Computed values

| Compound | Space group | Case | Theory | γ_surf [J m-2] |
|---|---|---|---|---|
| RaZrO3 | Pm-3m | (310) surface | r2SCAN meta-GGA | 1.31 |
| KNiC13NF4 | P1 | (001) surface, another cut | r2SCAN+rVV10 | 0.17 |
| carbon monoxide (100) | No. 62 | - | r2SCAN+rVV10 | 0.05 |
| Hf2CdO5 (001) | No. 63 | - | r2SCAN meta-GGA | 1.01 |